When niobium at the hafnium position complexed with a nitrogen interstitial (Nb_Hf–N_i) in monoclinic HfO2 (No. 14) (charge -1, spin 1/2, about C1 symmetry, nucleus: Hf with 7 O at 2.03 to 2.27 Å, 3.95 Å from the atom with the most spin) is calculated with DD-PBE0 on HSE06 geometries (remark: this charge is never the stable one), the Voronoi atomic spin population ρ is 0.004 electrons.